DFT-PBEsol gives Cu substituting for Ti at the Σ3 (112)[1-10] symmetric tilt grain boundary in rock-salt TiN (areal solute density 1/0.88 nm⁻²) (remark: not checked against measurements) an energy of the solute at its most stable segregation site minus that on a substitutional site in bulk TiN of -0.99 eV.